When MnGe2F6 (space group C2/c, no. 15) is calculated with r2SCAN+U, the energy above hull is 120 meV/atom and the density is 3.87 g/cm³.